Calculated properties

Q: What does hybrid DFT (HSE06) give for a B dopant on an Al site neighboring a Zr dopant on an Al site (B_Al–Zr_Al) in wurtzite aluminum nitride in P6_3mc (charge 0, spin 1/2, about C1 symmetry, nucleus: Al with 4 N at 1.87 to 1.94 Å, 2.89 Å from the atom with the most spin)?
A: The quadrupole coupling eQVzz/h of ²⁷Al is -4.34 MHz, the field-gradient asymmetry η is 0.67, the net spin on the atom (in its Voronoi cell) is 0.055 electrons, the net p spin on the atom (in its PAW sphere) is 0.004 electrons and the net d spin on the atom (in its PAW sphere) is 0.007 electrons.

Task: estimate the DD-PBE0 on HSE06 geometries result for a F dopant on an O site neighboring a Mg dopant on an Al site (F_O–Mg_Al) in theta-aluminum oxide (charge -1, spin 1/2, on the O site with 3 Al at a mean 1.83 Å and the Al site with 6 O at a mean 1.93 Å, about C1 symmetry, nucleus: Al with 4 O at 1.74 to 1.84 Å, 2.63 Å from the atom with the most spin) (remark: this charge is never the stable one).
Answer: quadrupole coupling eQVzz/h of ²⁷Al -7.39 MHz and net spin on the atom (in its Voronoi cell) 0.179 electrons